Q: What does GFN1-xTB (tight binding) give for SiGe7 [Cm]?
A: The V/N is 24.0 Å³/atom.

Task: estimate the PBE result for the neutral O vacancy (next to 2 Zr) in ZrHfO4 [P-4m2] (24-atom cell, chemical potentials of the pure elements).
Answer: ΔEf 5.82 eV

Q: What does PBE0@PBE give for the neutral As vacancy in a sheet of BAs (simulation box of 32 atoms)?
A: The valence band maximum below the vacuum level is 5.84 eV.

Q: What does r2SCAN+D3(BJ) give for Bi3SbS2Te3Se [Cm]?
A: The V/N is 30.5 Å³/atom.

Q: What does r²SCAN give for Ca6N2SbAs [Fm-3m]?
A: The theoretical E_gap is 0.89 eV.

Q: What does PBE give for the baddeleyite-type NbNO (001) surface [P21/c] (film 7.7 angstroms in thickness)?
A: The average nearest-neighbor distance is 1.907 Å, the height difference between the highest and lowest nuclei in the film is 7.294 Å and the min. internuclear distance is 1.845 Å.

Q: What does PET-OMat-S (machine-learned potential) give for HfTiZrSe4Te2 [Cm] (remark: doubtful: it includes the strain energy of another functional's geometry)?
A: The E_f is -1.10 eV/atom.

Task: estimate the LDA result for the (100) surface of ZrTiO4 [I-4m2] (3.9 Å film).
Answer: valence band maximum below the vacuum level 7.47 eV